Simulation summary

Formula & Symmetry & Method & Result \\
\hline
BiB4O6(OH)3 & P-1 & r2SCAN shifted to the HSE06 gap + spin-orbit coupling & refractive index at long wavelengths 1.73; electronic permittivity 2.99; refractive index at 589 nm 1.75; birefringence at long wavelengths 0.105; birefringence at 589 nm 0.110; Abbe number 39 \\
Ra2CeO4 & Pbam & r2SCAN shifted to the HSE06 gap & refractive index at long wavelengths 1.99; electronic permittivity 3.98; refractive index at 589 nm 2.04; birefringence at long wavelengths 0.057; birefringence at 589 nm 0.067; Abbe number 27 \\
PdTeO4 & P21/c & r2SCAN shifted to the HSE06 gap & refractive index at long wavelengths 2.80; electronic permittivity 7.84; refractive index at 589 nm 3.21; birefringence at long wavelengths 0.206; birefringence at 589 nm 1.336; onset of direct absorption at 1 per μm 1.30 eV \\
Rb2PbGeCl6 & P1 & r2SCAN shifted to the HSE06 gap + spin-orbit coupling & refractive index at long wavelengths 2.04; electronic permittivity 4.17; refractive index at 589 nm 2.35; birefringence at long wavelengths 0.084; birefringence at 589 nm 0.261; onset of direct absorption at 1 per μm 2.07 eV \\
Na2CdMoF8 & C2/m & r2SCAN+U shifted to the HSE06 gap & refractive index at long wavelengths 1.51; electronic permittivity 2.29; refractive index at 589 nm 1.53; birefringence at long wavelengths 0.063; birefringence at 589 nm 0.070; onset of direct absorption at 1 per μm 5.29 eV \\
K(HF)(H2PO4) & P21/c & r2SCAN shifted to the HSE06 gap & refractive index at long wavelengths 1.46; electronic permittivity 2.14; refractive index at 589 nm 1.47; birefringence at long wavelengths 0.067; birefringence at 589 nm 0.068; Abbe number 93 \\
IrBr2Cl6 & C2/c & r2SCAN+rVV10 shifted to the HSE06 gap & refractive index at long wavelengths 2.39; electronic permittivity 5.73; refractive index at 589 nm 2.35; birefringence at long wavelengths 0.456; birefringence at 589 nm 0.770; onset of direct absorption at 1 per μm 0.98 eV \\
ordered NaI0.2Br0.8 & I4/mmm & r2SCAN shifted to the HSE06 gap + spin-orbit coupling & refractive index at long wavelengths 1.72; electronic permittivity 2.97; refractive index at 589 nm 1.76; birefringence at long wavelengths 0.002; birefringence at 589 nm 0.002; Abbe number 32 \\
Na2RuOsO6 & P21/c & r2SCAN shifted to the HSE06 gap & refractive index at long wavelengths 4.30; electronic permittivity 18.5; refractive index at 589 nm 1.64; birefringence at long wavelengths 0.064; birefringence at 589 nm 0.107; onset of direct absorption at 1 per μm 0.94 eV \\
Sr2CeN2Cl2 & I4/mmm & r2SCAN shifted to the HSE06 gap & refractive index at long wavelengths 2.16; electronic permittivity 4.69; refractive index at 589 nm 2.28; birefringence at long wavelengths 0.326; birefringence at 589 nm 0.422; onset of direct absorption at 1 per μm 3.02 eV \\
AgGaSiS4 & I-4 & r2SCAN shifted to the HSE06 gap & refractive index at long wavelengths 2.32; electronic permittivity 5.38; refractive index at 589 nm 2.42; birefringence at long wavelengths 0.050; birefringence at 589 nm 0.051; Abbe number 17 \\
Aurivillius-phase CaBi2Ta2O9 & Cmc21 & r2SCAN shifted to the HSE06 gap & refractive index at long wavelengths 2.21; electronic permittivity 4.89; refractive index at 589 nm 2.27; birefringence at long wavelengths 0.015; birefringence at 589 nm 0.017; Abbe number 27 \\
Mn3Pa2O8 & C2/m & r2SCAN+U shifted to the HSE06 gap & refractive index at long wavelengths 2.18; electronic permittivity 4.74; refractive index at 589 nm 2.30; birefringence at long wavelengths 0.068; birefringence at 589 nm 0.091; onset of direct absorption at 1 per μm 2.71 eV \\
Pb2Cd(BO3)2 & C2/m & r2SCAN shifted to the HSE06 gap + spin-orbit coupling & refractive index at long wavelengths 2.14; electronic permittivity 4.60; refractive index at 589 nm 2.22; birefringence at long wavelengths 0.174; birefringence at 589 nm 0.207; Abbe number 20 \\
Ba2AgN & R3m & r2SCAN+rVV10 shifted to the HSE06 gap & refractive index at long wavelengths 3.52; electronic permittivity 12.4; refractive index at 589 nm 3.74; birefringence at long wavelengths 0.258; birefringence at 589 nm 1.230; onset of direct absorption at 1 per μm 1.03 eV \\
Tl2Pt5S6 & P21/c & r2SCAN shifted to the HSE06 gap & refractive index at long wavelengths 3.37; electronic permittivity 11.4; refractive index at 589 nm 4.34; birefringence at long wavelengths 0.268; birefringence at 589 nm 0.609; onset of direct absorption at 1 per μm 1.92 eV \\
CoCr2SeS3 & Imm2 & r2SCAN shifted to the HSE06 gap & refractive index at long wavelengths 3.09; electronic permittivity 9.57; refractive index at 589 nm 4.41; birefringence at long wavelengths 0.038; birefringence at 589 nm 0.447; onset of direct absorption at 1 per μm 1.88 eV \\
MnMo2S4 & C2/m & r2SCAN shifted to the HSE06 gap & refractive index at long wavelengths 3.94; electronic permittivity 15.5; refractive index at 589 nm 3.75; birefringence at long wavelengths 1.218; birefringence at 589 nm 1.310; onset of direct absorption at 1 per μm 1.11 eV \\
Mn2TiO4 & P4322 & r2SCAN+U shifted to the HSE06 gap & refractive index at long wavelengths 2.15; electronic permittivity 4.61; refractive index at 589 nm 2.25; birefringence at long wavelengths 0.018; birefringence at 589 nm 0.024; Abbe number 13 \\
AgHg4F10 & C2/m & r2SCAN shifted to the HSE06 gap & refractive index at long wavelengths 1.78; electronic permittivity 3.18; refractive index at 589 nm 1.84; birefringence at long wavelengths 0.081; birefringence at 589 nm 0.101; onset of direct absorption at 1 per μm 2.90 eV \\
C4H10Cl2N6O4Zn & P21/c & r2SCAN+rVV10 shifted to the HSE06 gap & refractive index at long wavelengths 1.68; electronic permittivity 2.81; refractive index at 589 nm 1.70; birefringence at long wavelengths 0.234; birefringence at 589 nm 0.246; Abbe number 45 \\
C15H19NO4S & P21 & r2SCAN+rVV10 shifted to the HSE06 gap & refractive index at long wavelengths 1.69; electronic permittivity 2.85; refractive index at 589 nm 1.72; birefringence at long wavelengths 0.117; birefringence at 589 nm 0.131; Abbe number 36 \\
Ba3Pb2(BO3)3Cl & C2221 & r2SCAN shifted to the HSE06 gap & refractive index at long wavelengths 1.90; electronic permittivity 3.60; refractive index at 589 nm 1.94; birefringence at long wavelengths 0.015; birefringence at 589 nm 0.015; Abbe number 30 \\
CaB2S4 & Cccm & r2SCAN shifted to the HSE06 gap & refractive index at long wavelengths 2.23; electronic permittivity 4.99; refractive index at 589 nm 2.30; birefringence at long wavelengths 0.156; birefringence at 589 nm 0.173; Abbe number 26 \\